crystal; symmetry; system; theory; remark; result
wurtzite-type AlN containing O at 6.25% of anion sites and charge-balancing cation vacancies at 2.08% of cation sites; -; unstressed, Al47N45O3 simulation cell, collective (uniform) polarization switching through a layered hexagonal intermediate structure; r²SCAN; -; spontaneous polarisation along c, taken as half the switched charge 130.6 μC/cm2
cyclo[C(CH(CH3)2)CH2CH2C(CH3)CHCH] adsorbed on Ru(10-15); -; -; detailed balance with unit sticking on r²SCAN+rVV10//rev-vdW-DF2; the same calculation in rev-vdW-DF2 missed its lab check on binding energies; "log10 of the desorption rate constant in s⁻¹ at 200 °C -21.4; log10 of the desorption rate constant in s⁻¹ at 300 °C -14.3; log10 of the desorption rate constant in s⁻¹ at 400 °C -9.3"
isolated neutral Ne–Cd diatomic system; -; lowest electronic state found, relative to the separated-atom limit; scalar-relativistic ωB97M-V; not checked against measurements; interaction energy at a separation of 3 Å 0.048 eV
bare NiSi(010), in the setting Pnma, whose b is the shortest axis; -; "surface Ni atom (bonded to 4 Si, and to N of the adsorbate; 0.1 Å above the adsorbate-free surface's top heavy atom) beside intact adsorbed N2O, coverage 0.89 per nm²"; RPBE ΔSCF on r²SCAN+rVV10 geometries; "its lab check passed, but had no case like this; the thin slab distorts; the surface is metastable, as it has a lower form; at best metastable, as a reacted form is lower; a bond of the surface opens"; ΔE_B(Ni 2p3/2) relative to the substrate line -0.75 eV
gas-phase reaction Ru(thd)2(CO)2 → Ru(thd)2(CO) + CO; -; thd: 2,2,6,6-tetramethyl-3,5-heptanedionato; PBE0-D3(BJ); this method missed its lab check; "bond dissociation energy at 298 K (as an enthalpy) 179.4 kJ mol⁻¹; entropy of reaction at 298 K and 1 bar 155 J/(mol K)"
Zn substituting for Si at the Σ11 (113)[1-10] symmetric tilt grain boundary in fluorite CoSi2; -; substituting on the most open Si site, one solute atom per 0.94 nm²; r²SCAN; not checked against measurements; E_seg relative to a substitutional site in bulk CoSi2 (negative if bound) -0.99 eV
Si(100)(2×1) with two F atoms per dimer (one on each Si); -; "etch step (*Si)2(*SiF)SiF + HF(g) → (*Si)(*SiF)SiF2 + *SiH (HF breaking the Si-Si back bond; doped with P; P in place of a subsurface Si, two bonds from the site), simulation cell of 1.18 nm²"; transition-state theory on r²SCAN+rVV10; "this method missed its lab check on barriers; a state is metallic, and so sensitive to the k-mesh; for very heavy doping, and the dopant's effect is uncertain by about 0.1 eV"; "log base 10 of the number of barrier crossings per second per open site from the gas at 25 °C and 1 Torr -15.8; log base 10 of the number of barrier crossings per second per open site from the gas at 250 °C and 1 Torr -7.7; log base 10 of the number of barrier crossings per second per open site from the gas at 600 °C and 1 Torr -3.3; log10 of the rate constant in s⁻¹ for reaction from the adsorbed state at 25 °C -13.5; log10 of the rate constant in s⁻¹ for reaction from the adsorbed state at 250 °C -2.4; log10 of the rate constant in s⁻¹ for reaction from the adsorbed state at 600 °C 3.5"
isolated Mo adatom on Co(0001) with 25% Cr in the top layer; -; -; r²SCAN+rVV10; "not checked against measurements; the added element's arrangement is assumed"; activation energy for adatom hopping along the easiest direction 0.460 eV
Al(CH3)2F(ads) on Mo(321); -; -; detailed balance with unit sticking on r²SCAN+rVV10//rev-vdW-DF2; the same calculation in rev-vdW-DF2 missed its lab check on binding energies; "log10 of the desorption rate constant in s⁻¹ at 200 °C -11.1; log10 of the desorption rate constant in s⁻¹ at 300 °C -6.0; log10 of the desorption rate constant in s⁻¹ at 400 °C -2.4"
am-InGaZnO4; -; "In atom (bonded to 5 O; 3.24 Å from the defect) at an O vacancy (charge +2; the missing O was bonded to 2 Ga and 1 Zn; nearest metals Ga at 2.1 Å, Zn at 2.2 Å, Ga at 2.6 Å, Zn at 3.0 Å and In at 3.2 Å)"; r²SCAN; "such values missed their lab check, which had only other elements; a learned potential made the glass"; "¹¹⁵In quadrupolar coupling constant C_Q 155 MHz; η_Q 0.64"
H interstitial in amorphous In-Ga-O (In:Ga = 1:5); -; realization no. 8 of the 180-atom cell; DD-PBE0 + transition-state theory with r²SCAN prefactors; "a learned potential made the glass; the activation energy is too high, to judge by measurements"; "activation energy E_a for diffusion of the defect with charge +1 between 100 and 400 °C 1.29 eV; log10 D_0 (cm²/s), q = +1, 100–400 °C -0.6"
Al3Hf; I4/mmm; Al vacancy, D022 structure; RPBE + transition-state theory with r²SCAN vibrations; the same calculation in r2SCAN missed its lab check on diffusion in compounds; log10 of the defect diffusion coefficient along the c axis in cm²/s at 300 °C -10.6
Ge dangling bond bonded to two Si atoms and one Ge atom near the interface between SiO2 and fully relaxed Si0.5Ge0.5(001); -; 0.9 Å into the Si0.5Ge0.5 from interface 1, total charge +1, reaction: Ge-H + H on an anion → bare Ge + H2; r²SCAN; "one path at one site in one model; the reactants have a lower arrangement; the same calculation in HSE06 missed its lab check"; "ΔE‡ (forward) 0.56 eV; energy change of the reaction (products minus reactants) 0.04 eV"
α-quartz silicon dioxide; P3221, #154; Fe dopant on a Si site (Fe_Si), charge +1, spin 3/2, about C2 symmetry, nucleus: Si with 4 O at 1.60 to 1.69 Å, 3.13 Å from the atom with the most spin, mean of 2 alike; PBEsol on HSE06 geometries; the isotropic part lacks core polarization; "²⁹Si a_iso -6.97 MHz; anisotropic HF interaction constant b for ²⁹Si (defined by A∥ = a + 2b) -0.99 MHz"
product complex of the gas-phase protolysis Rh(Me-amd)(CO)2 + HCOOH → Rh(HCOO)(CO)2 + HMe-amd; -; "singlet; HMe-amd: N,N'-dimethylacetamidine, Me-amd: N,N'-dimethylacetamidinate"; ωB97M-V//ωB97X-D3(BJ); not checked against measurements; 298 K enthalpy referenced to the isolated reactants -98.4 kJ mol⁻¹
the gas-phase reaction SbH2I → SbH2 + I; -; -; PBE0-D3(BJ); -; "bond dissociation energy at 298 K (as an enthalpy) 211.2 kJ mol⁻¹; entropy of reaction at 298 K and 1 bar 117 J/(mol K)"